DFT results

crystal, symmetry, system, theory, result
Si₃Ge₄, C2/m, under an applied pressure of 2 GPa, DFT-r2SCAN, a-axis length 12.95 Å; b-axis length 3.905 Å; c 11.70 Å; calculated density 4.230 g cm⁻³; mean nearest-neighbour (NN) spacing 2.373 Å; minimum first-shell coordination distance d_min of Si 2.332 Å
Sr₂IrPtGa₄, Amm2, +1.5% biaxial strain parallel to (001), DFT-r2SCAN, a-axis length 7.494 Å; b-axis length 4.221 Å; c 11.13 Å; calculated density 7.936 g cm⁻³; mean nearest-neighbour (NN) spacing 2.697 Å; minimum first-shell coordination distance d_min of Ir 2.567 Å
ordered Ta₀.₁₂₅Nb₀.₈₇₅, I4/mmm, -, DFT-PBEsol, a-axis length 4.622 Å; c 13.12 Å; calculated density 9.845 g cm⁻³; mean nearest-neighbour (NN) spacing 2.826 Å
SrRu₂Ge₂, I4/mmm, -, DFT-r2SCAN, a-axis length 4.319 Å; c 10.33 Å; calculated density 7.497 g cm⁻³; mean nearest-neighbour (NN) spacing 2.616 Å